Calculated properties

r2SCAN with HSE06 band edges gives interstitial Ag in zinc-blende AlP (F-43m) (remark: a lower state may be missing) a most positive stable charge state of 1 e and a lowest charge state that is stable of 0.00 e.
r2SCAN molecular dynamics gives the recoil ejection of HfF3 from the surface of rearranged form of fluorinated monoclinic HfO2(-111), with F, then modified (O replaced by 2 F: 0.8 per nm²) (recoil: 9.752 eV to whole HfF3, direction: outward normal, Hf-F bonds to surface: 3, depth of group's Hf below highest atom: 1.07 Å, cell: 1.31 nm², temperature: 0 K, one trajectory) (remark: may be off, as the trajectory didn't conserve energy well) a net rise of the HfF3 over the first 20.04 fs of 0.55 Å, a net rise of the HfF3 over the first 38.04 fs of 1.01 Å, a net rise of the HfF3 over the first 62.04 fs of 1.55 Å, a net rise of the HfF3 over the first 86.04 fs of 2.05 Å, a net rise of the HfF3 over the first 110.04 fs of 2.51 Å and a net rise of the HfF3 over the first 137.04 fs of 3.00 Å.
r2SCAN gives bismuth diffusing through bulk rhodium (remark: this method missed its lab check) an activation energy for migration of the Bi–vacancy pair on Rh sites of 1.98 eV.
r2SCAN on HSE06 geometries gives La on Zr's site next to Nb on Zr's site in monoclinic ZrO2 (P21/c) (charge +1, spin 1/2, about C1 symmetry, nucleus: O with 2 Zr at 2.06 to 2.11 Å, 1 O at 2.10 Å and 1 La at 2.36 Å, 2.1 Å from the atom with the most spin) (remark: a lower, rearranged state exists; in a test radical the isotropic part was over 25% off the all-electron value) an isotropic ¹⁷O HFCC of -79.0 MHz and an anisotropic part b of the ¹⁷O hyperfine interaction (A∥ = a_iso + 2b) of -74.0 MHz.
HSE06 ΔSCF predicts that a Ga atom (bonded to 3 N at 1.91 to 1.93 Å and 1 F at 1.91 Å; bonded to the added F; 1.1 Å into the GaN from the interface at the Ga face (0001) of GaN) at an O vacancy with added 2 F (charge 0; 0.7 Å into the amorphous Al2O3 from the interface at the Ga face (0001) of GaN) in a stack of Al2O3 on GaN(0001) (remark: atoms' shifts narrowly missed their lab check; one small model of the interface; the glass has partly ordered) has a ΔBE(Ga 2p) vs. the interior average of defect-free GaN of 0.56 eV.
r2SCAN molecular dynamics gives one impact of a neutral 25 eV Ar atom on Cu(100) without adsorbates (normally incident on a substrate at 0 K, aimed 0.1 Å off the outermost copper atom, along a line 0.10 Å from top-layer copper and 1.69 Å from copper 1.8 Å beneath the top, depths from the outermost substrate atom, negative on the vacuum side) (remark: one trajectory, not a mean) a projectile depth at 45.6 fs of -1.63 Å, a projectile depth at 63.2 fs of -2.25 Å, a projectile depth at 79.6 fs of -2.86 Å and a projectile depth at 95.6 fs of -3.44 Å.
optB88-vdW on rev-vdW-DF2 geometries predicts that an ordered monolayer of the phosphonic acid C18H39O3P (R-PO(OH)2 → RPO3H* + H*, R = octadecyl, H* on a surface anion) on clean (110) facet of RuO2 (remark: not checked against measurements; r2SCAN+rVV10's magnetism here may be an artefact; a small difference, which magnifies errors; at one density or more, not every molecule is bonded to the surface; at one density or more, protons moved, so the layer isn't quite the equation's product; at one density or more, without spin, though the layer may be magnetic; at one density or more, a proton has passed between the heads, so the equation gives their average form) has an incremental reaction energy per added molecule (3.40 → 5.10 nm⁻², negative if exothermic) of -3.2 eV.
PBEsol ΔSCF on r2SCAN+rVV10 geometries gives an O atom (in a molecule with no bond to the surface; bonded to C; accepting 2 H bonds from O) of intact adsorbed HCHO on amorphous SiO2 with 4.1 OH per nm² (coverage 0.69 per nm²) (remark: not checked against measurements; one small patch, and a learned potential made the glass; the surface is metastable, as it has a lower form; at best metastable, as a reacted form is lower; less sure, as electrons probably drifted into a level that the hole pulls down) a chemical shift ΔE_b of the oxygen 1s binding energy relative to oxygen bonded to carbon in HCHO vapour of 0.07 eV.
LDA gives a bilayer of H-WSeTe (Te-W-Se from the bottom) on H-WSeTe (Se-W-Te from the bottom) sliding from AbA BaB to AbA CbC stacking (sites lettered from the bottom, anions in capitals) (remark: not checked against measurements) a lattice const. (fixed to the 1L value) of 3.363 Å, an activation energy for sliding away from AbA BaB stacking of 68.26 meV per unit cell, an E_barrier/area for interlayer sliding from AbA BaB of 6.971 meV Å⁻², an energy barrier for sliding out of the AbA CbC configuration of 0.19 meV per unit cell and a max. interlayer shear stress (initial stacking AbA BaB) of 1234 MPa.
optB88-vdW//rev-vdW-DF2 gives the formation of CHOH* and O* from HCOOH* on the Ru(10-15) slab with EtCp preadsorbed at a surface density of 1.8 nm⁻² (simulation cell of 1.69 nm² in the surface plane) (remark: the same calculation in rev-vdW-DF2 missed its lab check on clean surfaces' barriers; the clean surface was searched harder than the layer; the clean surface's cell may differ in width) a transition-state energy relative to that on the clean surface, both referenced to the gas phase of 0.04 eV.
r2SCAN predicts that an In atom (bonded to 5 O; 2.85 Å from the defect) at an O vacancy with one H 2.6 Å away (charge -1; as H on metal; the missing O was bonded to 3 In; the metals nearest to the vacant site are In at 1.6 Å, In at 2.2 Å, In at 2.5 Å, In at 2.8 Å and Ga at 3.0 Å) in indium gallium oxide (amorphous, 3 In per 1 Ga) (remark: such values missed their lab check, which had only other elements; a learned potential made the glass; it may ionize in a larger cell; metals trap two of the electrons, and in HSE06 such forms are almost never as stable as charge +1; the sign means little, as η is near 1) has a C_Q(¹¹⁵In) of -187 MHz and a η (EFG) of 0.94.
B3LYP-D4/C-PCM predicts that the intermediate in the aqueous cleavage of the Ti-N bond of TiF3-NHTi(OH)3 (a cluster model of the oxidised surface of a nitride of Ti) by HF2⁻ (3 further explicit waters, etchant at 1 mol/L, a path on which the metal first binds the new group; at this point: with the bond whole and a new group other than water on the metal) has an interatomic distance r(Ti-N) for the bond to the departing group of 2.143 Å, a length of the new Ti-O bond of 2.055 Å and an angle subtended at the central atom by the added group and the leaving group of 89 deg.
r2SCAN predicts that In diffusion by exchange with a vacancy in trigonal ditungsten carbide (No. 162) (substitutional on the W site, paired with V_W) (remark: not checked against measurements; the host rearranges differently round the pair and the lone vacancy) has an impurity–vacancy binding energy (positive if attractive) of 0.89 eV.
PBEsol on HSE06 geometries predicts that substitutional Bi on the La site in hexagonal lanthanum oxide (No. 164) (charge +1, spin 1/2, about C3v symmetry, nucleus: La with 7 O at 2.35 to 2.71 Å, 2.48 Å from the atom with the most spin, mean of 6 alike) (remark: this charge is never the stable one; the isotropic part lacks core polarization) has a ¹³⁹La Fermi contact hyperfine coupling of -1.17 MHz and a b(¹³⁹La) (A∥ = a_iso + 2b) of 1.21 MHz.
RPBE on r2SCAN geometries predicts that the W recoil in tungsten disulfide (2H stacking, CN = 6 (S), 150-atom cell, 0 K, cell parameters from r2SCAN+rVV10, launched about 3° from a bond line but away from the bonded atom, 42° off the nearest bond, 47° to c, miss distance 1.3 Å from the S atom 3.8 Å in front, one MD trajectory, 20.6 eV PKA) (remark: not checked against measurements) has a stored energy E_stored of the displacement damage after structural relaxation of 9.40 eV.
r2SCAN+rVV10 predicts that an unsupported 8-cation-layer (101) slab cleaved from ferroelectric o-Hf0.5Zr0.5O2 (Pca21) (polarization along the c axis, alternating Hf/Zr layers, coverage of 3 HF per 37 Å² on each surface) (remark: not checked against measurements; it may have no barrier to the lower form; only metastable) has a d_7,8 (cation layers numbered from the P+ surface) of 1.835 Å.
HSE06 on r2SCAN geometries predicts that an O atom (bonded to 2 In and 1 Ga; 3.24 Å from the defect) at an O vacancy holding one H (charge +1; as H on metal; the missing O was bonded to 1 In and 2 Ga; nearest metals Ga at 1.6 Å, In at 2.2 Å, Ga at 2.8 Å, In at 3.4 Å and Ga at 3.6 Å) in indium gallium oxide (amorphous, 1 In per 1 Ga) (remark: such values missed their lab check; a learned potential made the glass; includes a lasting rearrangement of the glass) has a C_Q(¹⁷O) of 6.63 MHz.
HSE06 gives an interstitial Ti atom in cubic Al4Sb3As (No. 215) (ordered alloy) (remark: a lower state may be missing; a further charge may be stable; this method missed its lab check) a most positive stable charge state of 2 e and a lowest charge state that is stable of 0.00 e.
HSE06 gives an O vacancy with added 2 H near the interface of SiO2 on Si0.75Ge0.25(110) strained to Si (0.3 Å into the a-SiO2 from interface 1) (remark: one site in one model; one charge is only metastable; the passivant doesn't stay bonded at the defect; this method missed its lab check) a (+2/0) charge transition level above the VBM of Si0.75Ge0.25 of -1.20 eV and a (+1/0) charge transition level above the VBM of Si0.75Ge0.25 of -2.87 eV.
HSE06 on r2SCAN geometries predicts that a Ga atom (with a share of the trapped electrons; neighbours O at 1.85, 1.90 and 1.94 Å; nearest metal Ga at 2.67 Å; 1.68 Å from the defect) at an O vacancy (charge 0; the missing O was bonded to 2 Ga and 1 Zn; nearest metals Ga at 1.5 Å, Ga at 1.7 Å, Zn at 2.1 Å, Ga at 3.2 Å and In at 3.5 Å) in amorphous indium gallium zinc oxide with an atomic ratio of In:Ga:Zn = 10:1:1 (remark: such values missed their lab check; a learned potential made the glass; it may ionize in a larger cell) has a ⁷¹Ga C_Q of 18.5 MHz and a η (EFG) of 0.65.
ωB97M-V/SMD//B3LYP-D4 predicts that the reaction in which HF2⁻ cleaves the Ti–N bond of Ti(OH)3-NHTi(OH)3, a model fragment of an oxidised titanium nitride surface, in an aqueous medium (explicit solvation by 3 further H2O, 1 mol dm⁻³ etchant, mechanism in which the metal first coordinates the new ligand) (remark: this method missed its lab check; includes the metal's uptake of water; the metal may hold too few waters; forms with a further bridge, which can be much lower, were left out) has a reactant-complex free energy at 25 °C, referenced to the free reactants of -26.4 kJ/mol, a free energy of the Ti–F bond-forming transition state TS1 relative to the isolated reactants at 25 °C of -23.9 kJ/mol, a ΔG for forming the first intermediate, with the bond unbroken and a new non-water ligand on the metal, from the separate reactants at 25 °C of -59.2 kJ/mol, a Gibbs energy at 25 °C of the second transition state, where the titanium–fluorine bond forms, referenced to infinitely separated reactants of -41.9 kJ/mol and a ΔG(TS3, Ti–N cleavage) vs. separated reactants at 25 °C of -73.2 kJ/mol.
B3LYP-D4/C-PCM gives the third transition state in the aqueous cleavage of the Ge-N bond of GeF3-NHGe(OH)3 (a cluster model of the oxidised surface of a nitride of Ge) by HF (3 further explicit waters, etchant at 1 mol/L, associative path; at this point: 2 H transfers) an interatomic distance r(Ge-N) for the bond to the departing group of 1.933 Å and an abs(ν_imag) of 470 cm^-1.
LAK on r2SCAN geometries gives a Zn atom (bonded to 4 O; 2.30 Å from the defect) at an O vacancy holding two H (charge +2; as one H on metal and a hydroxyl; the missing O was bonded to 2 In and 2 Zn; nearest metals In at 2.1 Å, Zn at 2.1 Å, Zn at 2.4 Å, In at 2.8 Å and Zn at 3.0 Å) in amorphous In-Zn oxide (In:Zn = 1:2) (remark: such values missed their lab check; a learned potential made the glass) a ⁶⁷Zn C_Q of -26.7 MHz.
r2SCAN gives substitutional Bi on the Si site in sinoite (disilicon dinitride oxide) (total magnetic moment 1 μB for q = -2 and 0 μB for q = -3, metastable configuration at q = -2) (remark: it has rearranged away from the named sites; one charge is never the lowest (negative U); the same atoms are lower as another defect; such energies were too low in their lab check) a vertical optical ionization energy, electron to the conduction band, initial charge state -3 of 2.00 eV and an E_em^vert (h⁺ capture, initial q = -3) of 3.63 eV.